Relaxed structures from a DFT study of As on Ga's site in free-standing monolayer GaSe

They can include metastable forms and reference structures, such as a clean host or a free molecule. Learned potentials proposed many of the starting structures, and made any amorphous part.

A slab (AsGa71Se72, charge +2), relaxed in r2SCAN+rVV10:
144
Lattice="22.5035 0 0 -11.2517 19.4886 0 0 0 21" pbc="T T F"
Se 3.782 2.184 8.079
Se 7.515 2.167 8.148
Se 14.986 2.167 8.149
Se 18.719 2.184 8.081
Se -1.883 5.435 8.123
Se 1.881 5.435 8.126
Se 5.635 5.425 8.147
Se 16.868 5.425 8.148
Se -0.001 8.667 8.148
Se 9.37 11.896 8.148
Se 13.132 11.896 8.148
Se -7.487 15.141 8.125
Se 7.485 15.141 8.124
Se 11.251 15.12 8.081
Se -3.747 15.155 8.148
Se 3.745 15.155 8.149
Se -5.605 18.401 8.126
Se 5.602 18.4 8.122
Se -0.001 2.24 8.16
Se 11.251 2.165 8.152
Se 9.379 5.415 8.15
Se 13.123 5.415 8.151
Se -3.754 8.667 8.154
Se 3.753 8.668 8.153
Se 7.5 8.661 8.151
Se 11.251 8.657 8.15
Se 15.002 8.661 8.151
Se -5.623 11.904 8.154
Se -1.875 11.91 8.154
Se 1.873 11.91 8.153
Se 5.621 11.904 8.153
Se -0.001 15.156 8.153
Se -9.313 18.369 8.16
Se -1.869 18.405 8.153
Se 1.868 18.405 8.154
Se 9.311 18.368 8.162
Ga -0.001 0.001 8.916
Ga 7.522 0.005 9.308
Ga 11.251 0.006 9.321
Ga 14.98 0.005 9.309
Ga 3.831 0.054 9.262
Ga 18.667 0.053 9.26
Ga 1.964 3.292 9.262
Ga 5.658 3.267 9.295
Ga 9.39 3.258 9.317
Ga 13.112 3.258 9.317
Ga 16.843 3.267 9.296
Ga 20.538 3.294 9.262
Ga -0.002 6.511 9.298
Ga 3.766 6.512 9.308
Ga 7.516 6.503 9.317
Ga 11.251 6.496 9.318
Ga 14.987 6.503 9.317
Ga 18.737 6.511 9.308
Ga -1.877 9.75 9.316
Ga 1.876 9.749 9.316
Ga 5.631 9.741 9.32
Ga 9.377 9.727 9.316
Ga 13.125 9.727 9.317
Ga 16.871 9.741 9.321
Ga -3.747 12.988 9.317
Ga -0.001 12.992 9.319
Ga 3.746 12.987 9.317
Ga 7.494 12.971 9.309
Ga 11.251 12.953 9.296
Ga 15.008 12.971 9.309
Ga 9.38 16.14 9.262
Ga 13.121 16.142 9.262
Ga -5.614 16.233 9.298
Ga -1.871 16.239 9.317
Ga 1.868 16.238 9.317
Ga 5.612 16.233 9.298
As 0.003 0 11.607
Ga 7.515 0.009 11.744
Ga 14.989 0.008 11.745
Ga 3.842 0.076 11.684
Ga 18.659 0.074 11.681
Ga 1.986 3.289 11.684
Ga 5.662 3.269 11.734
Ga 16.84 3.269 11.735
Ga 20.517 3.29 11.683
Ga -0.001 6.504 11.729
Ga 3.765 6.503 11.744
Ga 7.515 6.503 11.75
Ga 18.739 6.502 11.745
Ga -1.877 9.746 11.749
Ga 1.876 9.746 11.749
Ga 9.377 9.728 11.749
Ga 13.125 9.728 11.75
Ga -3.75 12.99 11.749
Ga 3.749 12.99 11.749
Ga 7.501 12.976 11.745
Ga 11.251 12.95 11.735
Ga 15.001 12.976 11.745
Ga 9.394 16.123 11.683
Ga 13.107 16.121 11.683
Ga -5.62 16.236 11.729
Ga -1.873 16.24 11.749
Ga 1.872 16.24 11.749
Ga 5.62 16.238 11.728
Ga 11.251 0.007 11.754
Ga 9.389 3.257 11.75
Ga 13.113 3.257 11.75
Ga 11.251 6.496 11.752
Ga 14.988 6.503 11.75
Ga 5.631 9.741 11.754
Ga 16.871 9.741 11.754
Ga -0.001 12.992 11.752
Se -0.001 2.102 12.764
Se -9.431 18.437 12.765
Se 9.432 18.438 12.761
Se 3.765 2.175 12.916
Se 7.503 2.168 12.907
Se 11.251 2.166 12.921
Se 14.998 2.168 12.907
Se 18.737 2.173 12.913
Se -1.862 5.387 12.902
Se 1.862 5.387 12.899
Se 5.629 5.415 12.907
Se 9.377 5.414 12.919
Se 13.125 5.414 12.918
Se 16.873 5.415 12.908
Se 0 8.648 12.907
Se -3.748 8.654 12.913
Se 3.747 8.655 12.914
Se 7.502 8.661 12.92
Se 11.251 8.66 12.918
Se 15 8.661 12.92
Se -5.631 11.915 12.914
Se -1.877 11.908 12.915
Se 1.876 11.908 12.915
Se 5.629 11.915 12.914
Se 9.376 11.905 12.907
Se 13.126 11.905 12.907
Se 11.251 15.14 12.916
Se -7.517 15.183 12.902
Se -3.763 15.164 12.907
Se -0.001 15.159 12.915
Se 3.762 15.164 12.906
Se 7.516 15.182 12.902
Se -5.656 18.407 12.9
Se -1.883 18.406 12.914
Se 1.882 18.406 12.914
Se 5.655 18.407 12.903

A slab (AsGa71Se72), relaxed in r2SCAN+rVV10:
144
Lattice="22.5035 0 0 -11.2517 19.4886 0 0 0 21" pbc="T T F"
Se 18.723 2.139 8.066
Se 0.008 2.206 8.098
Se 3.765 2.172 8.136
Se 7.507 2.164 8.114
Se 11.252 2.165 8.098
Se 14.993 2.159 8.095
Se -1.875 5.43 8.081
Se 1.885 5.431 8.074
Se 5.63 5.419 8.111
Se 9.38 5.415 8.103
Se 13.129 5.414 8.097
Se 16.878 5.412 8.099
Se -3.756 8.661 8.102
Se -0.004 8.659 8.107
Se 3.751 8.662 8.105
Se 7.503 8.662 8.097
Se 11.254 8.663 8.098
Se 15.002 8.662 8.1
Se -5.63 11.907 8.104
Se -1.882 11.907 8.097
Se 1.867 11.906 8.1
Se 5.615 11.904 8.092
Se 9.369 11.906 8.097
Se 13.126 11.912 8.101
Se 7.48 15.145 8.103
Se 11.216 15.145 8.072
Se -7.49 15.153 8.088
Se -3.758 15.158 8.11
Se -0.009 15.154 8.101
Se 3.74 15.151 8.106
Se 9.275 18.346 8.095
Se -9.34 18.397 8.111
Se -5.612 18.408 8.083
Se -1.877 18.406 8.109
Se 1.863 18.399 8.093
Se 5.601 18.393 8.099
Ga 11.147 19.436 9.044
Ga 20.575 3.254 9.202
Ga 13.105 16.195 9.21
Ga 3.8 0.015 9.298
Ga 11.254 0.001 9.26
Ga 18.683 0.006 9.318
Ga 13.127 3.248 9.258
Ga 16.87 3.241 9.253
Ga 1.911 3.289 9.284
Ga 5.65 3.263 9.282
Ga 9.386 3.251 9.265
Ga -3.752 6.497 9.258
Ga 0.011 6.49 9.257
Ga 3.75 6.502 9.266
Ga 7.509 6.504 9.263
Ga 11.257 6.499 9.259
Ga 15.003 6.496 9.259
Ga -1.881 9.745 9.26
Ga 1.873 9.745 9.263
Ga 5.629 9.747 9.259
Ga 9.377 9.745 9.258
Ga 13.127 9.744 9.259
Ga 16.874 9.742 9.265
Ga -7.503 12.992 9.262
Ga -3.754 12.988 9.262
Ga -0.007 12.989 9.26
Ga 3.744 12.987 9.263
Ga 7.486 12.982 9.263
Ga 11.242 12.988 9.257
Ga -1.877 16.239 9.265
Ga 1.867 16.237 9.263
Ga 5.612 16.233 9.278
Ga 9.349 16.178 9.322
Ga -5.627 16.256 9.263
Ga -3.749 19.484 9.27
Ga 3.732 19.48 9.262
As 1.028 0.593 11.085
Ga 20.561 3.23 11.62
Ga 13.079 16.182 11.629
Ga 3.9 0.001 11.731
Ga 11.267 0 11.691
Ga 13.138 3.248 11.689
Ga 16.885 3.227 11.687
Ga 5.664 3.271 11.712
Ga 9.397 3.254 11.696
Ga 1.951 3.375 11.718
Ga 0.012 6.493 11.693
Ga 3.762 6.522 11.703
Ga 7.517 6.511 11.695
Ga 11.263 6.501 11.691
Ga 15.009 6.495 11.69
Ga 18.759 6.482 11.692
Ga -1.883 9.744 11.691
Ga 1.872 9.745 11.694
Ga 13.13 9.748 11.691
Ga 16.875 9.741 11.697
Ga 5.633 9.758 11.689
Ga 9.382 9.753 11.69
Ga -3.753 12.984 11.692
Ga -0.007 12.988 11.693
Ga 3.745 12.988 11.695
Ga 7.487 13.003 11.694
Ga 11.237 13.006 11.691
Ga 14.993 13.001 11.695
Ga -1.875 16.237 11.696
Ga 1.869 16.237 11.696
Ga 5.622 16.239 11.712
Ga -5.621 16.25 11.699
Ga 7.561 19.416 11.748
Ga -3.723 19.486 11.708
Ga 3.753 19.471 11.694
Ga 9.345 16.328 11.751
Se 0.021 2.107 12.677
Se -9.423 18.449 12.678
Se 15.005 2.159 12.845
Se 18.754 2.151 12.847
Se -1.855 5.371 12.832
Se 16.883 5.402 12.843
Se -0.01 8.66 12.846
Se 9.372 11.913 12.847
Se 13.121 11.917 12.846
Se -3.755 15.148 12.85
Se -7.525 15.193 12.839
Se 9.412 18.426 12.822
Se 3.787 2.188 12.866
Se 7.527 2.168 12.864
Se 11.265 2.166 12.854
Se 5.642 5.436 12.861
Se 9.388 5.42 12.854
Se 13.135 5.414 12.851
Se 1.894 5.495 12.924
Se -3.749 8.651 12.852
Se 3.759 8.682 12.853
Se 7.508 8.672 12.853
Se 11.256 8.666 12.851
Se 15.002 8.66 12.854
Se -5.634 11.914 12.853
Se -1.883 11.904 12.855
Se 1.865 11.905 12.854
Se 5.619 11.907 12.856
Se -0.008 15.15 12.855
Se 3.734 15.148 12.855
Se 7.482 15.138 12.862
Se 11.239 15.161 12.853
Se -5.543 18.378 12.934
Se -1.853 18.403 12.856
Se 1.87 18.4 12.856
Se 5.599 18.4 12.862

A slab (AsGa71Se72), relaxed in r2SCAN+rVV10:
144
Lattice="22.5035 0 0 -11.2517 19.4886 0 0 0 21" pbc="T T F"
Se 0.016 2.268 7.741
Se -9.279 18.368 7.743
Se 3.797 2.192 7.762
Se 7.541 2.173 7.842
Se 5.652 5.444 7.841
Se 1.9 5.477 7.805
Se -5.558 18.395 7.806
Se 11.281 2.165 7.888
Se 15.023 2.157 7.92
Se -1.885 5.421 7.863
Se 9.4 5.427 7.873
Se 13.142 5.413 7.9
Se 16.886 5.392 7.915
Se -3.755 8.659 7.898
Se -0.001 8.679 7.872
Se 3.766 8.697 7.868
Se 7.516 8.687 7.887
Se 11.259 8.675 7.9
Se 15.004 8.663 7.905
Se -5.63 11.908 7.899
Se -1.874 11.911 7.89
Se 1.885 11.926 7.903
Se 5.638 11.944 7.91
Se 9.38 11.932 7.92
Se 13.113 11.928 7.916
Se -7.499 15.146 7.865
Se -3.736 15.148 7.873
Se 0.018 15.158 7.904
Se 3.78 15.175 7.948
Se -1.837 18.402 7.87
Se 1.911 18.399 7.911
Se 18.748 2.087 7.994
Se 11.181 15.194 7.994
Se 7.55 15.221 8.059
Se 5.704 18.417 8.059
Se 9.463 18.456 8.07
Ga 3.814 0.015 8.9
Ga 0.239 0.138 8.884
Ga 1.92 3.294 8.9
Ga 7.537 0.006 9.003
Ga 11.279 -0.001 9.049
Ga -1.871 3.253 9.005
Ga 5.657 3.266 8.973
Ga 9.402 3.258 9.027
Ga 0.008 6.503 9.002
Ga 3.773 6.524 9.001
Ga 7.522 6.514 9.026
Ga -1.876 9.746 9.048
Ga 1.881 9.752 9.04
Ga 5.638 9.768 9.048
Ga -3.749 12.991 9.048
Ga -9.371 16.242 9.007
Ga -5.616 16.244 9.004
Ga -1.866 16.241 9.041
Ga 15.013 0.004 9.109
Ga 13.147 3.247 9.065
Ga 16.882 3.235 9.102
Ga -3.749 6.493 9.056
Ga 11.267 6.505 9.051
Ga 15.011 6.494 9.065
Ga -5.626 9.744 9.062
Ga 9.386 9.763 9.064
Ga 13.129 9.754 9.065
Ga -7.503 12.996 9.058
Ga 0.001 12.993 9.059
Ga 3.759 13.002 9.084
Ga 7.511 13 9.108
Ga 11.243 13.004 9.102
Ga 1.887 16.242 9.085
Ga 5.626 16.24 9.182
Ga 9.395 16.318 9.305
Ga 7.577 19.466 9.303
Ga 3.799 0.043 11.323
Ga 1.936 3.266 11.323
As 11.175 19.442 11.335
Ga 7.5 0.009 11.435
Ga 20.588 3.229 11.432
Ga 5.653 3.264 11.405
Ga 0.005 6.484 11.433
Ga 3.758 6.491 11.433
Ga 13.091 16.215 11.434
Ga -5.634 16.251 11.435
Ga 13.135 3.249 11.497
Ga 16.879 3.225 11.533
Ga 9.389 3.256 11.458
Ga 7.515 6.503 11.457
Ga 11.261 6.502 11.482
Ga 15.01 6.494 11.497
Ga 18.755 6.478 11.489
Ga -1.88 9.736 11.479
Ga 1.868 9.73 11.471
Ga 5.614 9.728 11.479
Ga 16.875 9.743 11.494
Ga 9.381 9.752 11.497
Ga 13.129 9.752 11.497
Ga 7.466 12.95 11.531
Ga -3.76 12.992 11.479
Ga -0.016 12.983 11.49
Ga 3.732 12.976 11.518
Ga 11.232 13.007 11.533
Ga 14.988 13.003 11.491
Ga -1.891 16.241 11.472
Ga 1.852 16.232 11.518
Ga -0.02 19.486 11.48
Ga 3.696 19.479 11.532
Ga 5.586 16.217 11.61
Ga 9.283 16.342 11.768
Ga 7.542 19.357 11.767
Se 0.071 2.106 12.459
Se 3.762 2.172 12.53
Se -9.389 18.497 12.459
Se 7.497 2.173 12.592
Se 11.242 2.168 12.636
Se -1.841 5.377 12.615
Se 1.88 5.376 12.57
Se 5.63 5.407 12.592
Se 9.377 5.414 12.627
Se -3.746 8.649 12.644
Se -0.004 8.632 12.62
Se 3.738 8.628 12.624
Se 7.498 8.653 12.635
Se -5.634 11.919 12.645
Se -1.893 11.899 12.644
Se 1.847 11.881 12.65
Se -7.515 15.205 12.617
Se -3.778 15.169 12.621
Se -5.655 18.429 12.572
Se -1.91 18.411 12.625
Se 14.986 2.167 12.686
Se 18.778 2.178 12.695
Se 13.127 5.418 12.651
Se 16.884 5.413 12.663
Se 11.255 8.66 12.651
Se 15.004 8.663 12.654
Se 5.588 11.856 12.676
Se 9.37 11.896 12.686
Se 13.129 11.916 12.664
Se 7.426 15.048 12.742
Se -0.039 15.147 12.651
Se 3.686 15.12 12.712
Se 11.275 15.174 12.696
Se 1.81 18.399 12.677
Se 5.493 18.396 12.742
Se 8.986 18.182 13.259

A slab (AsGa71Se72), relaxed in r2SCAN+rVV10:
144
Lattice="22.5035 0 0 -11.2517 19.4886 0 0 0 21" pbc="T T F"
Se 11.25 2.165 8.042
Se 9.375 5.408 8.04
Se 13.127 5.409 8.039
Se 16.879 5.407 8.048
Se -3.748 8.664 8.03
Se 3.749 8.662 8.03
Se 7.501 8.654 8.035
Se 11.252 8.654 8.035
Se 15.002 8.656 8.035
Se -5.622 11.907 8.03
Se -1.875 11.912 8.039
Se 1.875 11.912 8.037
Se 5.623 11.907 8.029
Se 9.378 11.903 8.041
Se 13.126 11.904 8.042
Se -7.497 15.153 8.046
Se 0 15.161 8.039
Se 3.755 15.162 8.048
Se 7.498 15.153 8.041
Se 11.254 15.151 8.049
Se -1.877 18.407 8.042
Se 1.876 18.407 8.039
Se 3.733 2.163 8.09
Se 7.492 2.165 8.057
Se 15.009 2.166 8.052
Se 18.768 2.168 8.081
Se -1.871 5.408 8.066
Se 1.87 5.406 8.069
Se 5.623 5.403 8.051
Se 0 8.657 8.052
Se -3.755 15.162 8.052
Se -5.634 18.406 8.062
Se 5.631 18.407 8.053
Se -0.001 2.117 8.222
Se -9.409 18.416 8.193
Se 9.408 18.417 8.182
Ga 7.505 -0.001 9.212
Ga 11.251 0.001 9.2
Ga 14.999 -0.001 9.207
Ga 18.731 0.007 9.24
Ga 5.621 3.247 9.229
Ga 9.375 3.247 9.206
Ga 13.126 3.247 9.203
Ga 16.879 3.249 9.222
Ga -3.756 6.506 9.203
Ga 0 6.498 9.228
Ga 3.755 6.505 9.205
Ga 7.501 6.491 9.201
Ga 11.251 6.491 9.199
Ga 15.001 6.493 9.2
Ga -5.626 9.742 9.191
Ga -1.878 9.747 9.2
Ga 1.879 9.747 9.199
Ga 5.626 9.741 9.191
Ga 9.377 9.734 9.197
Ga 13.127 9.735 9.197
Ga -7.496 12.98 9.199
Ga -3.752 12.99 9.2
Ga 0.001 12.995 9.198
Ga 3.753 12.99 9.197
Ga 7.497 12.981 9.196
Ga 11.252 12.982 9.207
Ga -5.63 16.239 9.219
Ga -1.873 16.243 9.204
Ga 1.874 16.243 9.201
Ga 5.63 16.24 9.212
Ga 9.372 16.199 9.222
Ga 13.133 16.198 9.231
Ga 3.771 0.005 9.256
Ga 1.888 3.268 9.278
Ga 20.612 3.271 9.274
Ga 11.248 19.462 9.461
Ga 11.253 0.001 11.632
Ga 14.98 -0.001 11.64
Ga 9.376 3.249 11.637
Ga 13.124 3.249 11.635
Ga -3.773 6.542 11.633
Ga 3.771 6.54 11.636
Ga 7.504 6.492 11.633
Ga 11.251 6.491 11.631
Ga 14.998 6.494 11.631
Ga -5.629 9.747 11.622
Ga 5.63 9.748 11.622
Ga 9.377 9.731 11.628
Ga 13.126 9.731 11.628
Ga -1.88 9.756 11.631
Ga 1.882 9.757 11.631
Ga -7.483 12.958 11.63
Ga -3.749 12.989 11.631
Ga 0.001 12.997 11.629
Ga 3.751 12.99 11.629
Ga 7.486 12.962 11.628
Ga 11.252 12.972 11.641
Ga 9.35 16.142 11.64
Ga 13.16 16.138 11.649
Ga -1.869 16.242 11.635
Ga 1.872 16.242 11.632
Ga 5.624 16.234 11.645
Ga -3.726 19.486 11.644
Ga 3.815 0.003 11.676
Ga 18.687 0.011 11.66
Ga 5.62 3.248 11.663
Ga -1.906 3.34 11.696
Ga 1.899 3.335 11.7
Ga 16.879 3.251 11.656
Ga 0 6.52 11.662
Ga -5.621 16.232 11.653
As 0.006 0.03 12.079
Se 3.75 2.169 12.845
Se 7.508 2.165 12.804
Se 11.252 2.165 12.794
Se 14.994 2.166 12.799
Se 18.747 2.171 12.838
Se 5.63 5.425 12.8
Se 9.378 5.413 12.795
Se 13.125 5.413 12.794
Se 16.872 5.425 12.797
Se -1.918 5.509 12.827
Se 1.915 5.506 12.828
Se -3.764 8.694 12.797
Se 0.001 8.693 12.796
Se 3.764 8.694 12.797
Se 7.5 8.659 12.787
Se 11.251 8.654 12.791
Se 15.003 8.659 12.787
Se -5.615 11.894 12.795
Se -1.872 11.918 12.791
Se 1.875 11.919 12.79
Se 5.618 11.897 12.793
Se 9.371 11.892 12.789
Se 13.132 11.891 12.79
Se -7.466 15.093 12.818
Se 7.471 15.102 12.811
Se 11.251 15.126 12.825
Se -3.739 15.151 12.795
Se 0.002 15.158 12.794
Se 3.744 15.153 12.791
Se -5.574 18.396 12.826
Se -1.858 18.404 12.801
Se 1.862 18.404 12.799
Se 5.58 18.398 12.818
Se -9.162 18.233 12.874
Se 9.175 18.25 12.855
Se -0.007 2.552 12.971

A slab (AsGa71Se72, charge +1, net moment 1 μB), relaxed in r2SCAN+rVV10:
144
Lattice="22.5035 0 0 -11.2517 19.4886 0 0 0 21" pbc="T T F"
Se 9.368 11.885 8.038
Se 13.136 11.885 8.039
Se -7.474 15.125 8.013
Se 7.474 15.125 8.013
Se 11.252 15.115 7.976
Se -9.32 18.362 8.027
Se -5.614 18.407 8.047
Se 5.614 18.407 8.048
Se 9.32 18.361 8.027
Se 3.735 2.191 8.083
Se 7.496 2.167 8.078
Se 11.252 2.164 8.073
Se 15.008 2.167 8.078
Se 18.769 2.191 8.084
Se -1.863 5.394 8.119
Se 1.864 5.394 8.119
Se 5.62 5.411 8.078
Se 9.374 5.406 8.068
Se 13.13 5.406 8.068
Se 16.884 5.411 8.079
Se 7.495 8.648 8.059
Se 11.252 8.645 8.053
Se 15.01 8.648 8.06
Se -3.741 8.652 8.072
Se 0 8.652 8.088
Se 3.742 8.652 8.072
Se -5.613 11.893 8.053
Se -1.871 11.906 8.068
Se 1.872 11.906 8.068
Se 5.614 11.893 8.053
Se -3.743 15.156 8.057
Se 0 15.159 8.065
Se 3.743 15.156 8.057
Se -1.873 18.409 8.071
Se 1.874 18.409 8.072
Se 0 2.139 8.186
Ga 11.252 19.362 9.049
Ga 9.369 16.161 9.137
Ga 13.135 16.161 9.137
Ga 3.788 0.02 9.193
Ga 7.509 0.002 9.23
Ga 11.252 0.003 9.236
Ga 14.996 0.002 9.231
Ga 18.716 0.02 9.193
Ga 9.38 3.249 9.235
Ga 13.124 3.249 9.235
Ga 5.634 3.257 9.244
Ga 16.87 3.257 9.245
Ga -3.754 6.499 9.248
Ga 3.755 6.5 9.247
Ga 7.504 6.491 9.231
Ga 11.252 6.487 9.226
Ga 15 6.491 9.232
Ga -1.875 9.745 9.239
Ga 1.876 9.745 9.238
Ga 5.623 9.733 9.223
Ga 9.375 9.722 9.212
Ga 13.129 9.722 9.213
Ga 16.881 9.733 9.224
Ga -3.747 12.988 9.22
Ga 0 12.994 9.229
Ga 3.748 12.988 9.22
Ga 7.493 12.966 9.199
Ga 11.252 12.956 9.181
Ga 15.011 12.966 9.199
Ga -5.621 16.232 9.2
Ga -1.872 16.241 9.226
Ga 1.872 16.241 9.227
Ga 5.622 16.232 9.201
Ga 1.896 3.256 9.313
Ga 20.608 3.256 9.314
Ga 0 6.505 9.273
As 0.001 0.043 11.61
Ga 3.795 0.056 11.617
Ga 18.709 0.056 11.617
Ga 9.377 9.726 11.644
Ga 13.127 9.726 11.644
Ga 7.504 12.978 11.634
Ga 11.252 12.95 11.616
Ga 15 12.978 11.634
Ga 9.389 16.136 11.558
Ga 13.115 16.135 11.558
Ga -5.631 16.238 11.631
Ga 5.631 16.238 11.632
Ga 7.5 0.007 11.664
Ga 11.252 0.005 11.668
Ga 15.004 0.007 11.666
Ga 9.38 3.249 11.667
Ga 13.124 3.249 11.668
Ga -1.881 3.314 11.748
Ga 1.882 3.314 11.747
Ga 5.633 3.262 11.679
Ga 16.871 3.262 11.68
Ga -3.768 6.53 11.679
Ga 0 6.531 11.704
Ga 3.769 6.53 11.678
Ga 7.507 6.495 11.664
Ga 11.252 6.489 11.658
Ga 14.997 6.496 11.665
Ga -1.88 9.762 11.671
Ga 1.88 9.762 11.67
Ga 5.634 9.751 11.656
Ga 16.87 9.751 11.656
Ga -3.754 12.999 11.652
Ga 0 13.003 11.661
Ga 3.755 12.998 11.652
Ga -1.876 16.245 11.658
Ga 1.876 16.245 11.658
Se -9.422 18.371 12.684
Se 9.424 18.372 12.685
Se 7.5 2.165 12.831
Se 11.252 2.165 12.831
Se 15.003 2.165 12.832
Se 5.631 5.421 12.837
Se 9.378 5.413 12.827
Se 13.125 5.413 12.827
Se 16.873 5.422 12.838
Se -3.762 8.691 12.834
Se 0 8.698 12.845
Se 3.763 8.691 12.834
Se 7.505 8.663 12.818
Se 11.252 8.658 12.813
Se 15 8.664 12.819
Se -5.636 11.923 12.811
Se -1.881 11.93 12.823
Se 1.881 11.93 12.823
Se 5.637 11.922 12.811
Se 9.38 11.902 12.793
Se 13.125 11.902 12.793
Se 11.252 15.131 12.775
Se -7.519 15.165 12.789
Se -3.766 15.169 12.808
Se 0 15.168 12.822
Se 3.767 15.169 12.809
Se 7.52 15.165 12.789
Se -5.661 18.401 12.81
Se -1.884 18.407 12.825
Se 1.884 18.407 12.825
Se 5.662 18.401 12.811
Se 3.753 2.162 12.853
Se 18.751 2.162 12.854
Se -1.897 5.479 12.871
Se 1.898 5.479 12.87
Se 0 2.395 13.024

A slab (AsGa71Se72, charge +1, net moment 1 μB), relaxed in r2SCAN+rVV10:
144
Lattice="22.5035 0 0 -11.2517 19.4886 0 0 0 21" pbc="T T F"
Se 3.764 2.184 8.093
Se 7.513 2.168 8.119
Se 11.26 2.165 8.126
Se 15.009 2.164 8.139
Se 18.755 2.166 8.137
Se -1.873 5.413 8.137
Se 1.878 5.429 8.116
Se 5.633 5.421 8.117
Se 9.384 5.412 8.119
Se 13.134 5.409 8.128
Se 16.882 5.409 8.139
Se -3.749 8.659 8.13
Se -0.002 8.662 8.13
Se 3.75 8.667 8.115
Se 7.503 8.659 8.114
Se 11.256 8.654 8.118
Se 15.007 8.653 8.125
Se -5.623 11.903 8.122
Se -1.876 11.91 8.124
Se 1.872 11.911 8.122
Se 5.62 11.905 8.114
Se 9.373 11.898 8.114
Se 13.131 11.897 8.117
Se -7.491 15.143 8.099
Se 7.487 15.146 8.11
Se 11.244 15.135 8.087
Se -3.749 15.157 8.118
Se -0.001 15.159 8.123
Se 3.748 15.159 8.128
Se -9.337 18.383 8.12
Se -5.609 18.405 8.101
Se -1.869 18.407 8.123
Se 1.877 18.406 8.129
Se 5.626 18.404 8.133
Se 0.006 2.183 8.19
Se 9.362 18.39 8.182
Ga 3.797 0.027 9.242
Ga 13.127 16.185 9.239
Ga -11.218 19.464 9.175
Ga 7.515 0.005 9.278
Ga 11.255 0.003 9.289
Ga 14.994 0 9.296
Ga 18.717 0.016 9.304
Ga 13.128 3.25 9.294
Ga 1.926 3.285 9.279
Ga 5.647 3.261 9.273
Ga 9.389 3.253 9.284
Ga 16.871 3.252 9.304
Ga 20.597 3.271 9.31
Ga -3.755 6.503 9.297
Ga 0.003 6.505 9.292
Ga 3.763 6.51 9.278
Ga 7.513 6.499 9.279
Ga 11.258 6.492 9.285
Ga 15.002 6.494 9.294
Ga -1.878 9.748 9.29
Ga 1.877 9.749 9.284
Ga 5.63 9.741 9.277
Ga 9.38 9.731 9.278
Ga 13.129 9.73 9.282
Ga 16.877 9.74 9.289
Ga -3.75 12.99 9.283
Ga -0.002 12.994 9.285
Ga 3.748 12.988 9.283
Ga 7.495 12.974 9.274
Ga 11.252 12.967 9.269
Ga 15.005 12.977 9.276
Ga -5.622 16.238 9.267
Ga -1.874 16.241 9.283
Ga 1.87 16.24 9.289
Ga 5.62 16.233 9.288
Ga 9.37 16.176 9.27
Ga 7.506 0.009 11.712
Ga 11.246 0.003 11.722
Ga 14.983 0 11.73
Ga 18.69 0.013 11.729
Ga 3.808 0.059 11.664
Ga 1.954 3.323 11.702
Ga 5.653 3.266 11.708
Ga 9.389 3.253 11.716
Ga 13.127 3.25 11.726
Ga 16.873 3.251 11.739
Ga 20.587 3.299 11.735
Ga -3.761 6.515 11.731
Ga 0.006 6.515 11.724
Ga 3.771 6.524 11.711
Ga 7.515 6.5 11.711
Ga 11.257 6.493 11.718
Ga 15 6.495 11.726
Ga 5.63 9.742 11.709
Ga 9.38 9.73 11.71
Ga 13.129 9.73 11.715
Ga 16.872 9.748 11.721
Ga -1.88 9.754 11.721
Ga 1.878 9.752 11.716
Ga -3.756 12.996 11.715
Ga -0.005 12.996 11.717
Ga 3.746 12.987 11.715
Ga 7.489 12.962 11.708
Ga 11.25 12.959 11.704
Ga 14.997 12.983 11.71
Ga 9.354 16.132 11.692
Ga -5.631 16.243 11.698
Ga -1.88 16.243 11.715
Ga 1.865 16.24 11.72
Ga 5.615 16.227 11.72
Ga 13.105 16.158 11.661
As 22.455 0.031 11.79
Se -9.377 18.402 12.793
Se 3.769 2.178 12.882
Se 7.507 2.17 12.874
Se 11.253 2.165 12.885
Se 15.002 2.163 12.893
Se 18.761 2.16 12.913
Se 0.045 2.315 12.905
Se -1.874 5.44 12.901
Se 1.895 5.45 12.89
Se 5.634 5.421 12.872
Se 9.381 5.414 12.879
Se 13.128 5.413 12.887
Se 16.88 5.415 12.893
Se -3.755 8.675 12.888
Se 0 8.673 12.881
Se 3.756 8.674 12.879
Se 7.503 8.661 12.874
Se 11.253 8.658 12.878
Se 15.003 8.661 12.885
Se -5.633 11.919 12.878
Se -1.882 11.918 12.881
Se 1.871 11.914 12.879
Se 5.62 11.9 12.877
Se 9.374 11.899 12.869
Se 13.126 11.902 12.872
Se 7.483 15.125 12.886
Se 11.25 15.134 12.877
Se -7.517 15.173 12.865
Se -3.767 15.167 12.871
Se -0.01 15.16 12.881
Se 3.743 15.153 12.879
Se 9.281 18.296 12.889
Se -5.648 18.411 12.866
Se -1.887 18.408 12.879
Se 1.864 18.403 12.888
Se 5.608 18.392 12.898
